DFT results

HSE06 predicts that a sheet of Mg2MnCl6 has an electron affinity χ of 2.90 eV.